RPBE gives the Ir(111) facet a minimum exchange energy with the second layer of 0.00 eV, an OH adsorption energy minus the scaling prediction of 0.18 eV and a dissolution potential (E_diss) of 1.16 V.
HSE06 predicts that ⅓ Br + ⅓ Cl + ⅓ NC on Si(111) at +1% strain has an ionization potential (IP) of 6.94 eV and an electron affinity χ_s of 5.89 eV.
HSE06 predicts that F6NiZn (space group R-3, rhombohedral) has a computed smallest valence-to-conduction band separation at the same k-point of 3.72 eV.
r2SCAN+rVV10 gives the (100) surface plane of GaGe2PtTh (space group I4mm, tetragonal) a work function φ of 4.06 eV.
r2SCAN gives ZnAl3 (space group Pm-3m) an E_form of 0.04 eV/atom.
r2SCAN predicts that BeCsSe3Y (space group Cmcm, orthorhombic) has a net magnetic moment μ of 0.00 μ_B/atom.
Our DFT code (LDA) gives Ge(111) with mixed F/I/OLi termination (1/3 ML each) under −2% strain an E_graft of -0.783 eV per site and an ionization potential (IP) of 4.45 eV.
PBE gives BiLiSc (space group P6_3/mmc, hexagonal) an E_form of -0.56 eV/atom.
r2SCAN predicts that Cl4Li2Mg (space group Cmmm, orthorhombic) has an E_form of -2.11 eV/atom.
HSE06 gives InO4Sb (space group I4_1md, tetragonal) a computed E_gap of 2.27 eV.
HSE06 gives Br6Pb2Pd (space group P2_1/c, monoclinic) a computed E_gap of 1.79 eV.
VASP (PBEsol with hybrid band edges) predicts that InP:Mg,Sb ([Mg] = 10^19.25 cm⁻³, [Sb] = 10^20.3 cm⁻³) grown at 1000 °C with anion share 0.65 has a base-10 logarithm of the hole concentration per cm³ of 18.30, a log10 of the solubility limit in cm⁻³ of 19.32 and a supersaturation in energy terms of -0.0142 eV.
r2SCAN predicts that CoNiAl2 (space group Fm-3m) has a net magnetic moment μ of 0.30 μ_B/atom.
VASP (PBEsol, Makov-Payne) gives Al40Ga8N48:Sn at a strain of −1% a (+/−) transition level depth of 0.385 eV, an effective correlation energy U of -0.173 eV and an optical ionisation energy (E_opt) of 1.59 eV.
r2SCAN predicts that AsBaPt (space group P-6m2, hexagonal) has a net magnetic moment μ of 0.00 μ_B/atom.
LDA predicts that Ni2Sb (space group Pnma) (compare: mixture) has a LDA equilibrium volume of 13.28 A^3/atom and an E_f (LDA) of -0.109 eV/atom.
PBE gives the HfN/HfO2/SiO2 heterostructure (t_HfO2 = 1.8 nm, t_SiO2 = 0.7 nm) whose cap, oxygen and contact planes respectively contain 2 Zr, 3 vacant site(s) and 4 vacant site(s) an interfacial separation energy of 7.05 J/m^2.
PBE gives KW4P5 (space group P63/mmc) (no spin) a density of 9.29 g/cm³, a cohesive energy of 5.58 eV/atom and an electronic density of states at the Fermi level N(E_F) of 0.32 per eV per atom.
VASP (HSE06 single points, Freysoldt) predicts that F at a three-coordinated site adjacent to Si in HfO2 (Δμ(O) = −3 eV) (remark: Fermi level 2 eV below the conduction edge) has an energy of formation of 1.97 eV.
PET-MAD predicts that the (11-21) surface plane of LaPbRh (space group P-62m, hexagonal) has a MLIP molecular adsorption energy of N2 (MLIP-relaxed structures) of -0.51 eV.
r2SCAN gives Ca26CuS27 (space group I4/mmm, tetragonal) an E_form of -2.35 eV/atom.
r2SCAN+rVV10 gives the (001) surface plane of zavaritskite (BiFO) a surface energy of 0.37 J/m^2.
PBE predicts that the (010) surface plane of KNi4Se2 (space group Cmmm, orthorhombic) has a surface energy of 0.27 J/m^2.
r2SCAN+rVV10 predicts that BiCuO8W2 (space group P-1, triclinic) has a density of 8.14 g/cm³, a decomposition energy ΔE_d (compound minus competing phases) of 33 meV atom⁻¹ and a cohesive energy of 5.77 eV/atom.